rocksalt CZr, Cd$_\text{Zr}$ defect, 25% Cd substitution | optB88-vdW | density of states within about 0.4 eV of the Fermi energy 0.346 states/eV per atom
Be2Si2As3P (space group C2) | GAM | electron effective mass 0.47 m_e
rhombohedral AuRh$_{2}$Y$_{4}$ (space group #166), (10$\bar{1}$1) face, slab thickness = 4.1 Å | DFT-r2SCAN | theoretical bandgap energy 0.00 eV
karrooite (MgO$_{5}$Ti$_{2}$) (space group #63), Te$_\text{Mg}$ defect, 1 in every 6 substituted | DFT-r2SCAN | unit-cell parameter a 3.751 Å | b lattice parameter 9.816 Å | c lattice constant 10.11 Å | average distance from the dopant site to its 6 nearest neighbors 2.163 Å | change in average atomic volume 2.536 %
tetragonal Fe$_{2}$Ni$_{2}$PdPt (space group #123), (110) face, slab thickness = 7.4 Å | HISS | theoretical bandgap energy 0.00 eV
Hf2CN4 (space group P-3m1), (11-20) surface, 8.8 Å film | HISS+SOC | theoretical direct band gap 3.621 eV
tetragonal As$_{2}$Fe$_{4}$Y (space group #136), (100) face, slab thickness = 3.6 Å | PBEsol+SOC | surface energy γ 1.88 J m-2
rhombohedral C$_{4}$Ti$_{2}$VW (space group #160), (11$\bar{2}$0) face, slab thickness = 4.5 Å | DFT-PBEsol | WF 4.27 eV
tetragonal Co$_{5}$Sb$_{5}$V$_{4}$ (space group #82), Hf$_\text{V}$ defect, 1 in every 8 substituted | DFT-HSE06 | substitutional energy -0.11 eV
Ti8AlSb2 (space group C2/m) | DFT-PBEsol | minimum nearest-neighbour distance 2.728 Å
NbMoAg2Al4 (space group Pmm2) | HSE12 | density of states within about 0.4 eV of the Fermi energy 0.465 states/eV per atom
In3AlAs4 (space group P3m1), neutral In-on-Al antisite, 32-atom cell, from the pure elements | DFT (LDA) (remark: doubtful: it includes the strain energy of another functional's geometry) | E$_{f}$ 0.30 eV
monoclinic Bi$_{2}$Cl$_{2}$MgMnS$_{4}$ (space group #12) | GW (G0W0@r²SCAN) (remark: not the ground state) | theoretical widest band gap in the vicinity of the Fermi level 2.331 eV | theoretical E$_{LUMO}$ − E$_{HOMO}$ 2.331 eV
trigonal K$_{3}$O$_{9}$ScTa$_{2}$ (space group #164), neutral V$_\text{O}$ defect (next to 1 Sc and 1 Ta), pure-element reservoirs, 30-atom supercell | DFT-HSE06 (remark: doubtful: it includes the strain energy of another functional's geometry) | E$_{f}$ -2.04 eV
C54-Si$_{2}$Ti, vanadium substitutional on Ti, 1 in every 12 substituted | DFT-HSE06 | substitutional energy 0.21 eV
cubic MoNbW$_{2}$ (space group #225), (110) face, slab thickness = 4.5 Å | r²SCAN+SOC | theoretical bandgap energy 0.00 eV
rhombohedral BC$_{3}$Ga$_{4}$V$_{8}$ (space group #160) | SevenNet-l3i5 (machine-learned potential) | G$_{VRH}$ 50.35 GPa | E$_{VRH}$ 136.3 GPa | elastic constant C$_{11}$ 223.6 GPa | elastic constant C$_{12}$ 121.0 GPa | elastic constant C$_{13}$ 121.0 GPa | elastic constant C$_{33}$ 227.5 GPa
orthorhombic AuGe$_{3}$Sr$_{2}$Zn$_{4}$ (space group #21) | DFT-r2SCAN | density of states within about 0.4 eV of the Fermi energy 0.286 states/eV per atom
monoclinic Pd$_{5}$Pt$_{2}$ (space group #12), (001) face, slab thickness = 12.2 Å | r²SCAN+SOC | WF 4.81 eV
cubic BaCsH$_{6}$Ir (space group #216), (110) face, slab thickness = 5.8 Å | DFT-PBEsol | conduction band minimum below the vacuum level 1.24 eV
KCO2H (space group Cmcm), (100) surface, 5.8 Å film | SCAN (remark: doubtful: it includes the strain energy of another functional's geometry) | surface energy γ 0.32 J m-2
InLa$_{3}$Ru, (10$\bar{1}$0)-cut slab, approximately 13 Å thick, indexed in the ordered unit cell, with Lu on the outermost La sites | DFT-r2SCAN | density of states within about 0.2 eV of the Fermi energy 0.720 states/eV per atom
2H-S$_{2}$Sn (space group #164), Mn$_\text{Sn}$ defect, 1 in every 9 substituted | OFR2 | theoretical widest band gap in the vicinity of the Fermi level 0.990 eV | theoretical E$_{LUMO}$ − E$_{HOMO}$ 0.990 eV [experimental value: undoped S2Sn (CdI2 type, P-3m1): band gap = 2.22 eV (single crystal, 300 K, indirect, allowed transitions, optical absorption)]
tetragonal Co$_{5}$Mn$_{3}$Ni$_{2}$ (space group #123) | DFT-PBEsol (remark: not the ground state) | unit-cell parameter a 2.433 Å | c lattice constant 17.46 Å | crystal density 9.264 g/cc | ⟨d$_{NN}$⟩ 2.418 Å | minimum nearest-neighbour distance 2.395 Å